Compound  Symmetry  Functional  Misfit strain ε on the hexagonal BN(0001) substrate (optimal simple match with symmetry preserved) [%]
Bi2SeS2  R-3m  r2SCAN+D4  6.36